DFT results

Compound; Case; Functional; Weight of Cl 3p AOs in the MO of the attached electron (strongly stretched anion) [%]; Weight of C 2p AOs in the MO of the attached electron (strongly stretched anion) [%]; Weight of F 2p AOs in the MO of the attached electron (strongly stretched anion) [%]; Weight of C 2s AOs in the MO of the attached electron (strongly stretched anion) [%]; Share of the extra electron's orbital in the much stretched anion that lies outside the free atoms' occupied shells [%]; Root-mean-square radius of the extra electron's orbital in the much stretched anion [Å]
gaseous CF2ClCF2Cl; name: 1,2-dichlorotetrafluoroethane; ωB97M-V//ωB97X-D3(BJ); 41; 31; 10; 10; 6; 2.0